Calculations on tetragonal Sr<sub>2</sub>TiSnO<sub>6</sub> (I4/m) (+2% uniaxial strain parallel to [001]) with rigid-ion Morse (force field) (remark: doubtful) yield a strain energy per atom of 2.877 meV/atom and a stress along the uniaxial loading direction (positive for tension) of 3.495 GPa.